Calculated properties

formula  space group  method  energy of mixing from BaZnSe2 and BaZnS2 in the P42/m structure [meV/atom]
BaZnSeS  P2/m  optB88-vdW  -5.271